formula	space group	system	lab value	theory	remark	computed bandgap energy [eV]
SnO (stannous oxide)	Pca2₁	pressurized to 4 GPa	SnO (P4/nmm) at ambient pressure: band gap = 0.7 eV (indirect, optical absorption)	LDA	doubtful: the cell's symmetry or starting geometry may have kept it from a lower structure	1.30
Cu₂MnI₄	I4̄2m	using the Cu₂CoI₄ cell parameters	-	HISS	-	3.83
MoAs (molybdenum monoarsenide)	P6̄m2	-2% strain applied along the [0001] axis	-	PBEsol+DMFT	-	0.00
CaBe₂P₂	P3̄m1	using the SrBe₂P₂ cell parameters	-	BEEF-vdW	-	0.99
ordered W₀.₅Mo₀.₅Pt	Pmmm	-	-	revTPSS	-	0.00
In₄P₃N	R3m	-	-	HSE06	-	0.00
MgO (magnesia)	P3m1	using the ZnO cell parameters	unstrained MgO (Fm-3m): band gap = 7.83 eV	M08-HX	-	8.16
GaAl₂N₂P	Cm	biaxially strained by +2.4% in the (100) plane	-	LDA	-	0.34
CsY₂TlSe₄	P6̄m2	-	-	optB88-vdW	-	1.58
Mn₃Mg₂STe₄	R3m	-	-	HSE06	not the ground state	1.48
TiPd₃Si₈	Pm3̄m	-	-	MS-B86bl	-	0.00
HfVAl₆	P4/mmm	-	-	HSE06	-	0.00
Zr₆Zn₂AlIn₃	I4mm	using the Ti₆Zn₂AlIn₃ cell parameters	-	PBEsol	-	0.00
Ru₃As₁₀P₂	P1̄	-	-	r²SCAN	-	0.66
TiSiC₂	P4̄m2	-	-	PBEsol+DMFT	-	0.54
MgBe₃Se₃Te	Pmm2	-	-	TPSSh	-	2.79
Sc3Y2Al2N7	R-3m	-	-	LAK	-	0.83
Ruddlesden-Popper K₃Zn₂F₇	-	-	-	PBEsol	-	4.07
TlPSSe₂	Immm	using the CsPSSe₂ cell parameters	-	HSE06	-	2.31
Nb6InSn	Pm-3	-2% uniaxial strain along [001]	-	r²SCAN	-	0.00
CsKTe	R3̄m	-	-	r²SCAN	-	2.33
ZnGaAsS	R3m	+2.25% biaxial strain in the (0001) plane	-	r²SCAN	-	1.39
Ba₂MnTeO₆	Fm3̄m	-	-	PBE0	not the ground state	3.05
Rb₂YScSe₄	P2/m	+1.2% strain applied along the [001] axis	-	PBEsol	-	1.44